Calculated properties

Pb4Fe3O8Cl [P4/mmm] | r2SCAN+U | distance between the nearest iron and oxygen atoms: 1.86 Å | distance between the nearest lead and oxygen atoms: 2.41 Å | distance between the nearest lead and chlorine atoms: 3.35 Å
Pt2TlS3 [P-3m1] | r2SCAN | distance between the nearest platinum and sulfur atoms: 2.35 Å | distance between the nearest thallium and platinum atoms: 3.07 Å